{"compound": "Gd₃NiAlS₇", "space_group": "P6₃", "method": "r²SCAN and HSE06", "maximum longitudinal piezoelectric modulus e [C m⁻²]": 0.91, "maximum longitudinal piezoelectric strain coefficient [pC/N]": 12.1, "maximum shear piezoelectric coefficient d [pC/N]": 12.9, "magnitude of the piezoelectric charge constant under hydrostatic pressure [pC/N]": 4.2, "highest longitudinal piezoelectric coefficient g [mV m/N]": 85.0, "highest electromechanical coupling constant K² (thickness mode) [%]": 5.6}
{"compound": "Ca₂MnTiO₆", "space_group": "P2₁/c", "method": "r²SCAN+U", "remark": "without LO-TO splitting", "highest phonon wavenumber at q = 0 (without LO–TO splitting) [cm-1]": 799}